{"formula": "BiSbSeTe2", "case": "2D slab, biaxial strain ε_∥ = +1%", "xc": "PET-OMAD-S (machine-learned potential)", "strain energy E_s [meV per atom]": 1.191, "mean normal membrane stress (tension positive) [N/m]": 0.608}
{"formula": "h-BN", "case": "[11-20] axis strained uniaxially by +1.2%", "xc": "LDA", "strain energy E_s [meV per atom]": 3.004, "uniaxial stress (tension positive) [GPa]": 10.26}
{"formula": "Rb3NaMg4F12", "sg": "Im-3m, #229", "case": "under biaxial strain of +2.25% in the (111) plane", "xc": "PET-OMat-S (machine-learned potential)", "strain energy E_s [meV per atom]": 5.633, "mean in-plane stress σ_∥ (positive = tensile) [GPa]": 2.858}
{"formula": "HfZrMo2N4", "sg": "P-6m2, #187", "case": "under biaxial strain of +2% in the (0001) plane", "xc": "GGA-PBE", "strain energy E_s [meV per atom]": 14.83, "mean in-plane stress σ_∥ (positive = tensile) [GPa]": 10.60}